With r2SCAN+rVV10, we obtain for GeTeSeS glass (atomic ratio Ge:Te:Se:S = 19:12:47:22) (remark: a learned potential made the glass) an electronic dielectric constant of 6.43 and an εs of 8.40.

With r2SCAN+rVV10, we obtain for GeAsSe glass (atomic ratio Ge:As:Se = 30:25:45) (remark: a learned potential made the glass) an electronic dielectric constant of 9.49 and an εs of 14.9.

With r2SCAN+rVV10, we obtain for Zn–In–Ga–Si–O glass (19.5 at.% Zn, 8.5 at.% In, 7.2 at.% Ga, 7.2 at.% Si and 57.5 at.% O) (remark: a learned potential made the glass) an electronic dielectric constant of 3.60 and an εs of 11.3.

With r2SCAN+rVV10, we obtain for La–Ti–O glass (28.1 at.% La, 9.9 at.% Ti and 62 at.% O) (remark: a learned potential made the glass) an electronic dielectric constant of 4.40 and an εs of 25.6.

Calculations on Al–Sr–O glass (31.6 at.% Al, 10.5 at.% Sr and 57.9 at.% O) with r2SCAN+rVV10 (remark: a learned potential made the glass) yield an electronic dielectric constant of 2.77 and an εs of 9.33.

Calculations on Ti–Nb–Ta–O glass (15.7 at.% Ti, 9.9 at.% Nb, 5.2 at.% Ta and 69.2 at.% O) with r2SCAN+rVV10 (remark: a learned potential made the glass) yield an electronic dielectric constant of 5.07 and an εs of 28.4.

Calculations on Al–Hf–Zr–O glass (12.4 at.% Al, 12.4 at.% Hf, 10.6 at.% Zr and 64.6 at.% O) with r2SCAN+rVV10 (remark: a learned potential made the glass) yield an electronic dielectric constant of 3.99 and an εs of 18.0.

Calculations on Hf–Zr–O glass (20.7 at.% Hf, 12.7 at.% Zr and 66.7 at.% O) with r2SCAN+rVV10 (remark: a learned potential made the glass) yield an electronic dielectric constant of 4.46 and an εs of 21.9.

With r2SCAN+rVV10, we obtain for Al–B–Si–O glass (20.9 at.% Al, 15.8 at.% B, 2.8 at.% Si and 60.6 at.% O) (remark: a learned potential made the glass) an electronic dielectric constant of 2.45 and an εs of 5.70.

Calculations on Ge–Si–Ti–O glass (18 at.% Ge, 8.7 at.% Si, 6.7 at.% Ti and 66.7 at.% O) with r2SCAN+rVV10 (remark: a learned potential made the glass) yield an electronic dielectric constant of 2.82 and an εs of 6.39.

With r2SCAN+rVV10, we obtain for Hf–Al–O glass (20.8 at.% Hf, 15.1 at.% Al and 64.2 at.% O) (remark: a learned potential made the glass) an electronic dielectric constant of 3.86 and an εs of 17.0.

With r2SCAN+rVV10, we obtain for Hf–W–O glass (22 at.% Hf, 8.5 at.% W and 69.5 at.% O) (remark: a learned potential made the glass) an electronic dielectric constant of 4.05 and an εs of 15.1.

With r2SCAN+rVV10, we obtain for Al–Ti–O glass (22.2 at.% Al, 14.8 at.% Ti and 63 at.% O) (remark: a learned potential made the glass) an electronic dielectric constant of 3.90 and an εs of 15.6.

Calculations on GeSbSeS glass (atomic ratio Ge:Sb:Se:S = 7:33:10:50) with r2SCAN+rVV10 (remark: a learned potential made the glass) yield an electronic dielectric constant of 7.84 and an εs of 18.6.

With r2SCAN+rVV10, we obtain for In–Sn–Zn–O glass (14.9 at.% In, 14.1 at.% Sn, 10.2 at.% Zn and 60.8 at.% O) (remark: a learned potential made the glass) an electronic dielectric constant of 4.35 and an εs of 16.4.

Calculations on Si–Na–O glass (28.8 at.% Si, 9.1 at.% Na and 62.1 at.% O) with r2SCAN+rVV10 (remark: a learned potential made the glass; the cells have voids) yield an electronic dielectric constant of 2.22 and an εs of 5.21.